According to r²SCAN+rVV10, CuGeO3 in No. 12 has a mean electron effective mass of 3.70 electron masses.

According to r²SCAN+rVV10, C16H12N2S2 in No. 11 has a mean electron effective mass of 3.50 electron masses.

At the r²SCAN+rVV10 level, Cs2Zn5(HPO4)6·4H2O in P-1 shows a mean electron effective mass of 0.51 electron masses.

At the r²SCAN level, EuTi(BO3)2 in No. 148 shows a mean electron effective mass of 3.50 electron masses.

At the r²SCAN+rVV10 level, PaSeCl2 in P21/m shows a mean electron effective mass of 16.00 electron masses.

At the r²SCAN+rVV10 level, Cs3PaSe4 in Cmmm shows a mean electron effective mass of 7.30 electron masses.

According to r²SCAN, Ba2NpO2N2 in No. 139 has a mean electron effective mass of 1.00 electron masses.

According to r²SCAN+rVV10, SrSb2F12 in No. 5 has a mean electron effective mass of 0.83 electron masses.